First-principles data

r2SCAN run on tetragonal BiKTeTi2 (#107) finished: largest atomic moment = 1.49 μB, magnetisation = 0.00 T, size of the spin polarisation at Fermi level = 0.00 %, lead of parallel spins over the best other order = -15 meV per magnetic atom